Simulation summary

Ba₂SnMo₂N₄ in Immm, No. 71
functional: r2SCAN
net magnetization: 0.00 Bohr magnetons per atom

LiPd₄Be₃ in Im3̄m, No. 229
functional: r2SCAN
net magnetization: 0.00 Bohr magnetons per atom

ZrAsTe in Immm, No. 71
functional: r²SCAN+rVV10
net magnetization: 0.00 Bohr magnetons per atom

InWN₃ in I2₁2₁2₁, No. 24
functional: r2SCAN
net magnetization: 0.00 Bohr magnetons per atom

TiCr2GeC2 in P63/mmc
functional: r2SCAN
net magnetization: 0.69 Bohr magnetons per atom

MgBe₄O₅ in Cmc2₁, No. 36
functional: r²SCAN+U
net magnetization: 0.00 Bohr magnetons per atom

ScBe₂CN in P3m1, No. 156
functional: r2SCAN
net magnetization: 0.00 Bohr magnetons per atom

RbKBa₃Fe₄WO₁₃ in P6₃mc, No. 186
functional: r2SCAN
net magnetization: 0.00 Bohr magnetons per atom

MnTiO₄ in I4₁md, No. 109
functional: r²SCAN+U
net magnetization: 0.00 Bohr magnetons per atom

Sc₂ZrTaN₅ in P1̄, No. 2
functional: r2SCAN
net magnetization: 0.00 Bohr magnetons per atom

Li₂BaFeAlAs₂P in Pmmn, No. 59
functional: r2SCAN
net magnetization: 0.00 Bohr magnetons per atom

PdGa₂O₃ in Cm, No. 8
functional: r2SCAN
remark: the magnetic order is undecided
net magnetization: 0.02 Bohr magnetons per atom

Sr₂Ge₂Si in C2/m, No. 12
functional: r2SCAN
net magnetization: 0.00 Bohr magnetons per atom

Co₂IrO₄ in P3̄m1, No. 164
functional: r²SCAN+U
remark: the magnetic order is undecided
net magnetization: 0.00 Bohr magnetons per atom

RhSiSb in Cmce, No. 64
functional: r²SCAN+rVV10
net magnetization: 0.00 Bohr magnetons per atom

Cr₄NiGa₃ in P4̄m2, No. 115
functional: r2SCAN
net magnetization: 0.00 Bohr magnetons per atom

YMnB₂ in Pnma, No. 62
functional: PBEsol
net magnetization: 0.00 Bohr magnetons per atom

Mn₂Co₅Be in Amm2, No. 38
functional: r2SCAN
net magnetization: 1.78 Bohr magnetons per atom

Hf₅Nb₇TeS₅ in P4mm, No. 99
functional: r2SCAN
net magnetization: 0.00 Bohr magnetons per atom

Pt2Au2IrO5 in Pmn21
functional: r2SCAN
remark: the magnetic order is undecided
net magnetization: 0.02 Bohr magnetons per atom

Sr₄N₂S in Pnma, No. 62
functional: r2SCAN
net magnetization: 0.00 Bohr magnetons per atom

BaRh2SiS6 in P1
functional: r2SCAN
net magnetization: 0.00 Bohr magnetons per atom

Fe₂Ni₅Cu in P4/mmm, No. 123
functional: r2SCAN
net magnetization: 1.21 Bohr magnetons per atom

ordered ScSn₀.₅Ge₀.₅ in C2/m, No. 12
functional: r2SCAN
net magnetization: 0.00 Bohr magnetons per atom